## cubic barium strontium niobium oxide (BaSrNb2O6) (space group Fm-3m)
PBEsol+DMFT results
largest persistent d-electron local moment in the paramagnet: 0.158 μB
largest instantaneous d-shell magnetic moment: 1.490 μB
ratio of the quasiparticle effective mass to the band mass: 1.217

## tetragonal iron palladium antimonide (FePdSb) (space group P4/nmm), ↑↑↓↓
HSE12 results
average DOS within approximately ±0.4 eV of the Fermi level: 0.331 states/eV per atom
largest local spin magnetic moment μ_spin: 3.264 μB

## monoclinic tantalum niobium oxide (Ta3NbO10) (space group Cm), under biaxial strain of +1.6% in the (001) plane
GW (G0W0@r2SCAN) results
computed lowest direct band-gap energy E_dir: 3.077 eV

## TiTa2SiC4 (space group R3m)
WC results
average DOS within approximately ±0.2 eV of the Fermi level: 0.229 states/eV per atom

## trigonal calcium aluminum sulfide (Ca2Al2S5) (space group P-3m1)
rSCAN results
computed band gap E_g: 2.2 eV

## tetragonal scandium manganese cadmium carbide (Sc2MnCdC) (space group P4/mmm)
PBEsol+SOC results
remark: not the ground state; doubtful
average DOS within approximately ±0.2 eV of the Fermi level: 0.678 states/eV per atom

## rhombohedral CdAs2S4 (space group R-3m)
PET-MAD-S 1.6+D3(BJ) (machine-learned potential) results
cell volume per atom: 20 A^3/atom

## rhombohedral Rh4Fe intermetallic (space group R-3m), under an applied pressure of 8 GPa
DFT-PBEsol results
average DOS within approximately ±0.2 eV of the Fermi level: 1.254 states/eV per atom
spin polarization near E_F: -2.18 %
largest local spin magnetic moment μ_spin: 2.446 μB

## GeSeTe, sheet, +1% biaxial strain in its plane
MS2 results
computed band gap E_g: 0.0 eV

## monoclinic Ta6FeC3S6 (space group C2/m)
MACE-MPA-0 (machine-learned potential) results
E_f: -0.9 eV per atom

## monoclinic SnMoS2Se2 (space group Pm), under an applied pressure of 8 GPa
hybrid DFT (HSE06) results
computed band gap E_g: 0.0 eV

## tetragonal Pt2CuAl4 intermetallic (space group I4/mmm)
PET-OMat-S (machine-learned potential) results
remark: without LO-TO splitting
highest optical phonon frequency at Γ: 317 cm-1

## tetragonal gallium scandium indium nitride (GaScIn2N4) (space group I-4m2)
RPA@r2SCAN results
E_f: -0.4 eV per atom

## orthorhombic calcium chromium fluoride (CaCrF5) (space group Immm)
DFT-PBEsol results
remark: doubtful: it relaxed to a cell whose proportions differ from the given one's by over 8%
largest local spin magnetic moment μ_spin: 2.304 μB

## rhombohedral iridium palladium silver oxide (IrPd2AgO6) (space group R3), using the IrNi2AgO6 cell parameters
vdW-DF-cx results
average DOS within approximately ±0.2 eV of the Fermi level: 0.562 states/eV per atom

## monoclinic sodium lanthanum thallium sulfide (NaLa2TlS4) (space group P2/m)
RPA@r2SCAN results
E_f: -1.9 eV per atom

## MnAu3Ga (space group P21/m), no spin
hybrid DFT (HSE06) results
average DOS within approximately ±0.2 eV of the Fermi level: 0.300 states/eV per atom
energy relative to the FM-initialized state: 4112 meV per Mn atom

## trigonal WMo2S2Se2Te2 (space group P3m1), P3m1 ordered phase, 4% dissimilar pairs
PET-OMat-S (machine-learned potential) results
remark: doubtful: it includes the strain energy of another functional's geometry
configurational energy relative to the ordered P3m1 structure containing 0% unlike pairs: -2.780 meV/atom

## tetragonal Sb2AsBi (space group I-42d)
DFT (r2SCAN) results
cell volume per atom: 28 A^3/atom

## TiIn2AlO6 (space group R3), +2% biaxial strain in the (0001) plane
DFT (r2SCAN) results
computed band gap E_g: 0.0 eV

## orthorhombic LaPtGeSi (space group Cmcm)
hybrid DFT (HSE06) results
cell volume per atom: 20 A^3/atom

## triclinic C22H18O2 (space group P-1)
rev-vdW-DF2 results
remark: doubtful
hole effective mass m_h* harmonically averaged over directions: 3.943 m_e

## trigonal RuPdCo intermetallic (space group P3m1)
PBEsol+SOC results
average DOS within approximately ±0.2 eV of the Fermi level: 1.119 states/eV per atom
largest local spin magnetic moment μ_spin: 1.921 μB
largest orbital moment magnitude on any atom: 0.103 μB

## monoclinic lead tin oxide (PbSnO3) (space group C2/m)
r2SCAN+rVV10 results
unit-cell edge length a: 14.23 angstrom
unit-cell parameter b: 3.249 angstrom
lattice parameter c: 7.558 angstrom
mass density: 8.166 g cm⁻³
average nearest-neighbor distance ⟨d_NN⟩: 2.097 angstrom
conventional-cell β: 119.5 degrees
lab value: PbSnO3 (phase not stated): density 8.1 g/cm³

## monoclinic RbAuTeSe2 (space group C2/c)
hybrid DFT (HSE06) results
computed band gap E_g: 1.2 eV

## cubic TaFe3 intermetallic (space group Fm-3m)
hybrid DFT (HSE06) results
total magnetic moment per atom: 1.7 Bohr magnetons per atom

## triclinic calcium niobium vanadium oxide (CaNbVO6) (space group P-1), P-1 ordered phase, 67% dissimilar pairs
DFT (LDA) results
remark: doubtful: it includes the strain energy of another functional's geometry
energy per atom referenced to the Cm atomic arrangement: -6.623 meV/atom

## tetragonal sodium magnesium hydride (Na2MgH4) (space group I4/mmm)
DFT (r2SCAN) results
cell volume per atom: 12 A^3/atom

## hexagonal MnSTe (space group P-6m2)
PET-OMat-S (machine-learned potential) results
remark: not the ground state; doubtful: it includes the strain energy of another functional's geometry
E_f: -0.2 eV per atom

## tetragonal strontium aluminum sulfide (SrAl2S4) (space group I422)
DFT (LDA) results
bulk modulus B: 47 GPa

## rhombohedral tin cadmium sulfide (Sn3Cd2S5) (space group R3m)
hybrid DFT (HSE06) results
computed lowest direct band-gap energy E_dir: 1.230 eV

## tetragonal titanium cobalt phosphide (TiCo2P2) (space group I4/mmm)
DFT (r2SCAN) results
cell volume per atom: 12 A^3/atom